Simulation summary

the gas-phase reaction Ru(iPrCp)2 → Ru(iPrCp) + iPrCp was studied in PBE0-D3(BJ), where its shortest Ru-C bond length to the leaving ligand in the reactant equals 2.168 Å, its longest Ru-C bond length to the leaving ligand in the reactant equals 2.180 Å, its total WMBO to the leaving ligand equals 1.72, its Bader fragment charge of the leaving ligand before dissociation equals -0.30 e and its electronic dissociation energy to unrelaxed fragments equals 628 kJ mol⁻¹.